Simulation summary

BeRb2Cs2AsP (R3m, No. 160) / PET-OMAD-S (machine-learned potential) / bulk modulus: 16 GPa
VTiN (P3m1, No. 156) / HSE06 / bulk modulus: 245 GPa